Computed values

Task: estimate the r2SCAN meta-GGA result for triclinic LiGaGeSeS₃ (P1).
Answer: density 3.374 g/cm3, ⟨dNN⟩ 2.284 Å, a-axis lattice constant 5.702 Å, b-axis length 5.810 Å, unit-cell edge length c 6.249 Å and ⟨d⟩ from the Li site to its 4 NNs 2.486 Å

Task: estimate the DFT (PBEsol) result for PbSnS2 (P4/mmm).
Answer: lowest Γ-point phonon frequency excluding acoustic modes (imaginary reported as negative) -89.21 cm^-1

Q: What does PET-OMat-S (machine-learned potential) give for tetragonal TaNbAgNi (P4mm)?
A: The ΔEf is 0.07 eV/atom.

Q: What does DFT (PBEsol) give for CdSiP2 (I-42d) (-1.5% biaxial strain in the (001) plane)?
A: The atomic volume is 20.7 Å3/atom.

Task: estimate the r2SCAN meta-GGA result for tetragonal AuAg₂In (I4̄m2).
Answer: ρ(300 K) 6.4 μΩ-cm

Q: What does HSE06 hybrid DFT give for orthorhombic Al₃InP₃As (Pmm2)?
A: The calculated VBM–CBM gap is 2.10 eV.

Q: What does r2SCAN meta-GGA give for monoclinic ScNbS₄ (P2/c)?
A: The effective mass of electrons is 1.02 m_0.

Task: estimate the DFT (PBEsol) result for VWTi2Si4 (Pmm2).
Answer: bulk elastic modulus 174 GPa